DFT results

We ran r2SCAN+rVV10 on a short-circuited CoAl(110)/wurtzite Ga₀.₆₇Sc₀.₃₃N(0001)/CoAl(110) capacitor (8 cation planes thick, ordered alloy with zigzag chains of the rarer cation, CsCl-type CoAl strained to fit the film, abrupt single-domain model, at the interface that the polarization points away from) (remark: not checked against measurements; the electrode is strained by up to 6.6%) and found that its interfacial Sc–Al contact density (Sc in the film, Al in the electrode) is 7.0 per nm², its closest Sc(film)···Al(electrode) contact is 2.72 Å, its mean contact distance d(Sc_film–Al_electrode) is 3.07 Å, its interfacial Ga–Al contact density (Ga in the film, Al in the electrode) is 4.7 per nm², its closest Ga(film)···Al(electrode) contact is 2.76 Å and its mean contact distance d(Ga_film–Al_electrode) is 2.76 Å.